## AgFeO2 in C2/c
r2SCAN+U results
relative change in magnetic moment per unit volumetric strain, (dM/M)/(dV/V): 0.06
hydrostatic bulk modulus: 143 GPa